First-principles data

Q: What does r2SCAN give for the Σ13 (320)[001] symmetric tilt grain boundary in fluorite CoSi2 (remark: a lower structure may exist; may depend on the cell's size)?
A: The min. Co-Co interatomic distance, d_min is 2.53 Å, the min. Co-Si interatomic distance, d_min is 2.21 Å and the min. Si-Si interatomic distance, d_min is 2.41 Å.